Simulation summary

La3Ir3Si2 (Pnma) by r²SCAN → 3p-projected electron count per Si site in the occupied bands 2.8, Si 3p-band center vs. E$_{F}$ (occupied states) -3.52 eV
Pd$_{4}$CuTe (Cmcm, No. 63) by r²SCAN → avg. Bader charge (Pd) -0.15 e, avg. Bader charge (Cu) 0.28 e, avg. Bader charge (Te) 0.31 e
TaW$_{5}$ (Cmmm, No. 65) by r²SCAN → 5d-projected local density of states at the Fermi level per eV per tantalum atom 0.34, 5d-projected local density of states at the Fermi level per eV per tungsten atom 0.26
Ti$_{2}$CSb (R$\bar{3}$m, No. 166) by r²SCAN → electric field gradient V$_{zz}$ at Sb -27.7 ×10²¹ V/m², η of the EFG at Sb 0.00, modulus of the antimony nuclear quadrupole coupling e²Qq/h 364 MHz, frequency of the uppermost Sb NQR line 109 MHz